Simulation summary

[r2SCAN+rVV10] Mo(110)-(2×1)-O (θ = 1/2, 3-fold hollow sites), surface Mo atom (bonded to O and 10 Mo, and to Cl of the adsorbate; 1.1 Å below the adsorbate-free surface's top heavy atom; one of 2 alike) beside intact adsorbed TaCl5, adsorbate coverage of 0.89 per nm² (remark: at best metastable, as a reacted form is lower): bond length Mo-O = 2.05 Å, shortest bond length Mo-Mo = 2.63 Å, longest bond length Mo-Mo = 3.18 Å, bond length Mo-Cl (to the adsorbate) = 2.65 Å